First-principles data

bare molybdenum(110), reaction Mo(C6H6)2 → C12H11Mo* + H* (by C-H scission) at a full inhibitor layer of aniline (bound by aniline → C6H6N* + ½ H2; 2.6 per nm²), 1.54 nm² cell
functional: r²SCAN+rVV10
remark: not checked against measurements; a structure isn't fully relaxed; an unconfirmed saddle; the inhibitors move aside, over an unknown barrier
ΔE‡ relative to the separated reactants: 1.47 eV
TS energy on the inhibited surface relative to that on the uninhibited surface, each at its best site: 4.82 eV

bare tungsten(110), reaction Mo(NtBu)2(NMe2)2 → Mo(NtBu)2(NMe2)* + NMe2* (Mo(NtBu)2(NMe2)2 = bis(tert-butylimido)bis(dimethylamido)molybdenum) at a full inhibitor layer of (dimethylamino)trimethylsilane (bound by SiMe3(NMe2) → SiC5H14N* + ½ H2; 2.0 per nm²), less one molecule per cell,, 1.48 nm² cell
functional: rev-vdW-DF2//r²SCAN+rVV10
remark: not checked against measurements; an unconfirmed saddle; the inhibitors move aside, over an unknown barrier
ΔE‡ relative to the separated reactants: -2.46 eV
Ea from the adsorbed state: 0.32 eV
TS energy on the inhibited surface relative to that on the uninhibited surface, each at its best site: 2.29 eV